Computed values

We ran r2SCAN+D3(BJ) on Ti2Pt3S3Se7 [P3m1] (at 1 GPa) and found that its unit cell dimension a is 3.603 Å, its unit-cell edge length c is 27.08 Å, its calculated density is 7.256 g/cc, its average nearest-neighbor distance ⟨d_NN⟩ is 2.478 Å, its shortest bond length from Ti to its first coordination sphere is 2.449 Å and its longest Ti–X distance (X = first-shell neighbor) is 2.576 Å.
When CsBrF2 [R-3m] is calculated with HSE06+BSE, the E_b (lowest direct exciton) is 3.921 eV.
When MnPt2 [C2/m] is calculated with r²SCAN, the net spin moment is 0.00 μ_B/atom.
When AuCu3-type Al3Pu ((001) biaxial strain, ε = +1.5%) is calculated with HSE06 (remark: doubtful: the cells may be in different spin or electronic states, so their differences needn't come from the stated change), the near-Fermi-level density of states (DOS, window half-width ≈ 0.4 eV) is 0.541 states/eV per atom.
When CaNi2GeSi [P4/nmm] is calculated with MACE-MPA-0 (machine-learned potential), the lowest ω_opt(Γ) (< 0 if imaginary) is 86.06 cm⁻¹.
When KCsS [Pnma] (in the RbKS lattice) is calculated with PET-OMat-S+D3(BJ) (machine-learned potential), the K_0 is 27 GPa.
We ran r²SCAN on SiTe2 [I4/mcm] (at 4.5 GPa) and found that its near-Fermi-level density of states (DOS, window half-width ≈ 0.2 eV) is 0.349 states/eV per atom.
We ran HSE03 on Pd5Mn4 [I4/mmm] (remark: not the ground state) and found that its net spin moment is 2.08 μ_B/atom.
When ZnMnF4 [P1] is calculated with PBEsol (remark: not the ground state), the computed band-gap energy is 0.94 eV.
We ran LDA on Cd6S2Se3Te [Cm] ((001) biaxial strain, ε = -1.6%) and found that its E_strain is 2.864 meV/atom and its mean in-plane stress σ_∥ (positive = tensile) is -1.051 GPa.
When Ge5C3 [P-43m] is calculated with LDA, the heat of formation is 0.63 eV atom⁻¹.
When Na2IrF6 (sodium hexafluoroiridate(IV)) [P-31m] is calculated with MS-B86bl, the net spin moment is 0.11 μ_B/atom.
We ran SevenNet-0 (machine-learned potential) on CdSn3S3Se [R3m] and found that its average volume per atom is 25.4 Å³ per atom.
We ran PBEsol on Co3W [P4/mmm] and found that its heat of formation is 0.07 eV atom⁻¹.
When Pd5Ni5Fe2 [Pmmm] (Pmmm atomic arrangement with 67% mixed pairs) is calculated with EAM (force field), the average volume per atom is 12.9 Å³ per atom.
When BiSeI (bismuth selenoiodide) [P21/m] ((100) biaxial strain, ε = +0.5%) is calculated with LAK, the CBM effective mass is 0.27 m_0.